Computed values

crystal	symmetry	system	functional	remark	result
trimolybdenum silicide (Mo3Si)	Pm-3n	Cr3Si structure, under uniaxial tensile stress along [100]	r2SCAN	-	distance between the Mo-Mo neighbours that the load stretches most (at 12.5% tensile strain) 2.748 Å; distance between the Mo-Mo neighbours that the load stretches most (at 15% tensile strain) 2.809 Å; distance between the Mo-Mo neighbours that the load stretches most (at 17.5% tensile strain) 2.870 Å
wurtzite AlN	P63mc	Be on Al's site next to S on N's site, in its lowest form at each charge	HSE06	not checked against measurements	lowest principal value of the elastic dipole (positive if it expands the crystal) (charge +1, Fermi level at the valence band top) 7.9 eV; middle principal value of the elastic dipole (positive if it expands the crystal) (charge +1, Fermi level at the valence band top) 10.6 eV; highest principal value of the elastic dipole (positive if it expands the crystal) (charge +1, Fermi level at the valence band top) 18.4 eV
isolated Ga atom on a single WSe2 layer	-	-	HSE06+D3(BJ)//r²SCAN+rVV10	the same calculation in r2SCAN+rVV10 missed its lab check on metal adatoms	adsorption energy from the free atom (negative if bound) -1.074 eV
α-cristobalite SiO2(101) with 4.9 single silanols per nm²	-	band of the Si-O stretch of OH bonded to Hf and Si (mixed with the torsion of OH bonded to Si; 2 modes per cell) at the reacting site before the step Hf-O-H* + SiH3(NiPr2) → Hf-O-SiH3* + HNiPr2 (earlier: HfCl4 binds at O-H and loses Cl as HCl, then H2O replaces the grafted group's Cl with OH, releasing HCl (three times)), 1.6 nm² cell	PBEsol	such values missed their lab check in r2SCAN+rVV10	harmonic wavenumber (intensity-weighted mean) 846 cm-1
amorphous GeSe2 network	-	one CH4 molecule, lowest-energy interstitial site of one cell, centre 3.45 Å from the nearest pristine host atom, shortest contact with the host H···Se 2.98 Å, static configuration	r²SCAN+rVV10	a learned potential made the glass	Bader charge of the molecule -0.04 e; longest bond length in the molecule 1.093 Å; largest displacement of an atom of the glass 0.16 Å; strain energy of the glass 0.01 eV
monoclinic zirconia	-	substitutional Ni on the Zr site (NiZr), charge +2, spin 1, about C1 symmetry, nucleus: Zr with 7 O at 2.03 to 2.38 Å, 2.38 Å from the atom with the most spin	r²SCAN on HSE06 geometries	a lower, rearranged state exists	net spin on the atom (in its Voronoi cell) -0.022 electrons
amorphous In-Ga oxide (In:Ga = 2:1)	-	In atom (bonded to 7 O; 2.75 Å from the defect) at interstitial H (charge -1; as a hydroxyl; nearest metals Ga at 2.3 Å, In at 2.4 Å, In at 2.5 Å, In at 2.7 Å and In at 2.8 Å)	LAK on r²SCAN geometries	such values missed their lab check, which had only other elements; a learned potential made the glass; it may ionize in a larger cell; metals trap two of the electrons, and in HSE06 such forms are almost never as stable as charge +1	quadrupole coupling C_Q of ¹¹⁵In -178 MHz
gas-phase reaction MoO2(acac)2 + cyclo[NHSiH2NHSiH2] → MoO2(NHSiH2NHSiH2OC(CH3)(CHC(O)(CH3)))(acac)	-	second reactant: a molecular model of a silazane ring of two Si; surface modeled: silicon nitride; acac: acetylacetonate	ωB97X-D3(BJ)	-	Hirshfeld charge on the Mo in the product 0.92 e; Hirshfeld charge on the Si at the reaction site in the product 0.41 e